Computed values

GGA-PBEsol run on Cr-Co-Cu compound CrCo5Cu2 in I4/mmm (remark: doubtful) finished: incompressibility = 208 GPa
r²SCAN run on Cs2K2HfSe4 in C222 finished: calculated density = 3.145 g/cm³, average nearest-neighbour interatomic distance = 2.928 Å, lattice parameter a = 7.579 Å, lattice parameter b = 14.89 Å, lattice constant c = 7.843 Å, K-site bond length averaged over the 4 nearest neighbours = 3.205 Å
LDA run on V-Au compound VAu3 in Pm-3m finished: atomic volume = 16.2 Å3/atom
GGA-PBEsol run on Ba2Sr2SnS5 in P1 finished: atomic volume = 28.3 Å3/atom
LDA run on CuClI in P1, P1 order with 62% unlike pairs finished: average DOS within approximately ±0.4 eV of the Fermi level = 0.578 states/eV per atom
MACE-MPA-0+D3(BJ) (machine-learned potential) run on SnIBr2 in C2/m finished: atomic volume = 42.8 Å3/atom
GGA-PBEsol run on strontium gallium telluride (SrGa2Te4) in Cccm (remark: doubtful: the gap is so narrow that the bands may be inverted) finished: average electron effective mass = 0.20 m_0
HSE run on Be2PN3 in Cmc21 finished: theoretical min. direct gap = 6.542 eV
r²SCAN+rVV10 run on lithium cobalt carbide (Li3CoC4) in Immm finished: ΔEf = 0.12 eV/atom
r²SCAN run on Mg8SSe7 in P3m1, -4.5% biaxial strain in the (0001) plane, other dimensions held finished: average electron effective mass = 0.23 m_0
r²SCAN run on Al3B2Sb5 in I-4m2, -4.5% biaxial strain in the (001) plane, other dimensions held finished: average of the two in-plane principal stresses (tension taken as positive) = -8.539 GPa
SevenNet-l3i5 (machine-learned potential) run on CaHF (calcium hydride fluoride) in P4/nmm finished: atomic volume = 13.7 Å3/atom